Computed values

TlPb2CeBr8 (space group P2/m, monoclinic); r2SCAN+U; Js: 0.025 T
TiVCrFe (space group P4mm); r2SCAN; Js: 0.26 T; P(EF): -61 %
Rb2TcO4 (space group Pnma, orthorhombic); r2SCAN; Js: 0.083 T
ScNi6In6 (space group Immm, orthorhombic); r2SCAN; Js: 0.058 T; P(EF): 24 %
Ba2Bi2CuMgF14 (space group C2/c, monoclinic); r2SCAN; Js: 0.038 T
VRh2Pt3 (space group Fddd); r2SCAN; Js: 0.046 T; P(EF): 10 %
Cs3MnO4 (space group Imm2, orthorhombic); r2SCAN+U; Js: 0.12 T
Ni5Cu2Zn2 (space group C2/m); r2SCAN; Js: 0.12 T; P(EF): -43 %
Pd14PtCu (space group Amm2); r2SCAN; Js: 0.28 T; P(EF): -59 %
CsFeInCl6 (space group C2); r2SCAN+U+rVV10; Js: 0.16 T
Co25Al4 (space group I-43m); r2SCAN; Js: 1.55 T; P(EF): -65 %
SrPaMo2O8 (space group I-4, tetragonal); r2SCAN+U; Js: 0.22 T